Q: What does HSE06 ΔSCF on r2SCAN+rVV10 geometries give for an N atom (in C2H8N, which has no bond to the surface; bonded to 2 H and 2 C; donating 2 H bonds to O) of reacted HNMe2 (turned into C2H8N (with H from the slab, with no bond to the surface)) on (0001) face of AlN with three quarters of its outermost aluminum atoms bound to OH and the remainder to H2O (1.00 nm⁻² coverage) (remark: not checked against measurements; the slab has an unscreened polarization field; the surface is metastable, as it has a lower form; other products may be lower)?
A: The N 1s CLS vs. N bonded to H and 2 C in gas-phase HNMe2 is 1.59 eV.